- Ca2ScVO6 (space group P21/c): CHGNet 0.3.0 (machine-learned potential) lowest q = 0 optical phonon frequency ν_opt (minus sign if imaginary) -304.5 cm-1
- ordered Al0.5In0.5GaS3 (space group R3), [0001], [1-100] shear strain component = +1.8%: PBEsol electron band mass 0.11 m₀
- TiSiC2 (space group R3m): PET-OMat-S (machine-learned potential) Hill shear modulus 67.83 GPa, Young's modulus (Voigt–Reuss–Hill average) 179.9 GPa, elastic stiffness c11 317.3 GPa, elastic stiffness c12 100.9 GPa, elastic stiffness c13 91.94 GPa, elastic stiffness c33 347.2 GPa
- B2NP (space group R3m): WC electron band mass 0.40 m₀
- SrGaGeH (space group P3m1): PBE a-axis lattice constant 4.256 Å, unit-cell parameter c 5.014 Å, volumetric mass density 4.877 g/cm³, mean nearest-neighbour (NN) spacing 2.139 Å
- LiFe6SnGe3 (space group R3m), (0001) biaxial strain, ε∥ = -2.4%, ε⊥ = 0: MS2 mean density of states in a window of roughly ±0.4 eV centred on EF 0.490 states/eV per atom, spin polarisation in the vicinity of the Fermi level -53.19 %, maximum site-projected spin moment 1.637 μ_B
- LiY3Pd2Zn2 (space group R-3m): revPBE mean density of states in a window of roughly ±0.2 eV centred on EF 1.030 states/eV per atom
- Cs2Te (space group Fm-3m): r2SCAN+rVV10 atomic volume 58.3 Å³/atom
- CuAu-type PtNi: SevenNet-0 (machine-learned potential) lowest q = 0 optical phonon frequency ν_opt (minus sign if imaginary) 141.3 cm-1
- CuGaSTe (space group I212121), -0.8% (010) biaxial strain: PBE a-axis lattice constant 5.663 Å, lattice parameter b 5.818 Å, unit-cell parameter c 11.34 Å, volumetric mass density 5.210 g/cm³, mean nearest-neighbour (NN) spacing 2.415 Å, minimum distance from Te to its nearest neighbors 2.591 Å
- B3PAsSb (space group Cm): PBEsol volumetric mass density 5.105 g/cm³, mean nearest-neighbour (NN) spacing 2.022 Å, a-axis lattice constant 11.33 Å, lattice parameter b 3.411 Å, unit-cell parameter c 4.843 Å, cell angle beta (conventional cell) 115.3 deg
- W2PtSi3 (space group Cm): r²SCAN heat of formation -0.07 eV/atom
- ScCu4In3O8 (space group C2/m), +0.8% biaxial strain in the (001) plane: PBE E_strained − E_unstrained 0.977 meV atom⁻¹, average in-plane stress (tensile positive) 1.722 GPa
- PbZn3SeSTe2 (space group Cm): PBE (remark: doubtful) total (electronic + ionic) dielectric constant 14.6
- HfGe2SiO8 (space group Pm): PBEsol calculated band gap 1.81 eV
- ordered Sr0.5Ca0.5Hf0.5Zr0.5O3 (space group F-43m): PBEsol electron band mass 0.49 m₀
- ordered Sn0.25Si0.25Ge0.5O2 (space group P2/m), [001], [010] shear strain component = +1.12%: LDA orientationally averaged effective hole mass (harmonic average) 1.434 m₀, E_strained − E_unstrained 0.553 meV atom⁻¹, τ 1.698 GPa
- ordered W0.5Mo0.5SSe (space group P-6m2), uniaxially strained by -0.5% along [1-100]: LDA atomic volume 18.1 Å³/atom
- YSc6InN8 (space group Cmmm): PBE heat of formation -1.57 eV/atom
- ordered Mg0.5Zn0.5O (space group P3m1): PBEsol orientationally averaged effective hole mass (harmonic average) 0.982 m₀
- TlKAs2F12 (space group P-1): AM05 calculated min. direct gap 5.019 eV
- MoCuCo2 (space group P4/mmm): PBEsol (remark: without LO-TO splitting) highest Γ-point phonon frequency 268 cm-1
- Co2Ni2Cu (space group R3m): LDA atomic volume 10.2 Å³/atom
- Al2InGa3N3As3 (space group P31m): LDA mean density of states in a window of roughly ±0.4 eV centred on EF 0.186 states/eV per atom
- rhombohedral Pb3P2O8, +2% (11-20) biaxial strain: rev-vdW-DF2 a-axis lattice constant 5.550 Å, unit-cell parameter c 20.66 Å, volumetric mass density 7.484 g/cm³, mean nearest-neighbour (NN) spacing 1.764 Å, minimum distance from Pb to its nearest neighbors 2.386 Å, maximum distance from Pb to its first-shell neighbors 2.625 Å; vs measured: unstrained Pb3P2O8 (C2/c): density 7.45 g/cm³
- ScTiO3 (space group R-3c): r²SCAN mean density of states in a window of roughly ±0.2 eV centred on EF 0.236 states/eV per atom, spin polarisation in the vicinity of the Fermi level 97.69 %, maximum site-projected spin moment 0.592 μ_B
- Mg2SnS3 (space group Immm): HSE06 calculated band gap 1.42 eV
- Cd2SnZnO4 (space group Pm), -1.2% (001) biaxial strain: r2SCAN+D3(BJ) atomic volume 14.6 Å³/atom
- LaCu2 (space group P6/mmm): LDA lowest q = 0 optical phonon frequency ν_opt (minus sign if imaginary) 119.0 cm-1
- WS2 (tungsten disulphide), atomically thin sheet, isotropic in-plane strain of +0.75%: MACE-MPA-0 (machine-learned potential) lowest q = 0 optical phonon frequency ν_opt (minus sign if imaginary) 258.6 cm-1
- Ti2NbVN4 (space group Pmmm), (001) biaxial strain, ε∥ = -3%, ε⊥ = 0: r²SCAN mean nearest-neighbour (NN) spacing 2.051 Å, minimum distance from N to its nearest neighbors 2.036 Å, maximum distance from N to its first-shell neighbors 2.154 Å
- Sc4O4TeSe (space group Cmmm): PBEsol (remark: doubtful) electron band mass 2.04 m₀